Compound & Case & Functional & Remark & Result \\
\hline
Se0.47As0.31Si0.14Ge0.08 glass & - & r2SCAN+D3 & a learned potential made the glass & calculated electronic band gap ignoring tail states 1.813 eV \\
Ti0.51Al0.31Zr0.18O1.85 glass & - & r2SCAN+rVV10 & a learned potential made the glass; this method failed its lab check; its conductivities tend to be low & harmonic (Allen-Feldman) thermal conductivity at 100 K 0.509 W/(m K); harmonic (Allen-Feldman) thermal conductivity at 150 K 0.772 W/(m K); harmonic (Allen-Feldman) thermal conductivity at 200 K 0.967 W/(m K); harmonic (Allen-Feldman) thermal conductivity at 250 K 1.11 W/(m K); harmonic (Allen-Feldman) thermal conductivity at 400 K 1.34 W/(m K); harmonic (Allen-Feldman) thermal conductivity at 500 K 1.42 W/(m K) \\
glassy Fe0.78B0.12W0.1 & - & r²SCAN & a learned potential made the glass & volumetric mass density 9.09 g/cm³ \\
Ge0.36Se0.36Te0.28 glass & - & r2SCAN+rVV10 & a learned potential made the glass & volumetric mass density 4.86 g/cm³ \\
aluminum lanthanum oxynitride glass (La/(Al+La) = 0.23, N/(N+O) = 0.17) & - & r²SCAN & a learned potential made the glass & ε_s 12.184 \\
In0.62Si0.19Zn0.19O1.5 glass & - & r2SCAN+rVV10 & a learned potential made the glass & mass per unit volume 5.932 g/cm³; Young's modulus 103.300 GPa; ⟨CN_cation⟩ 5.163; average bond length d_avg 2.058 Å; formation energy E_f -2.015 eV per atom \\
Si0.49Te0.3Ga0.21 glass & - & r2SCAN+rVV10 & a learned potential made the glass & mass per unit volume 4.200 g/cm³; Young's modulus 56.662 GPa; mean coordination number ⟨r⟩ 3.553; average bond length d_avg 2.494 Å; formation energy E_f 0.030 eV per atom \\
amorphous ZrO2 & interstitial Na, mean over sites, Fermi level at the valence band's top, against bcc Na & r²SCAN & the same calculation in HSE06 failed its lab check; a learned potential made the glass & ΔH_f of the defect, charge state +1 -3.32 eV; ΔH_f of the defect, charge state 0 0.37 eV \\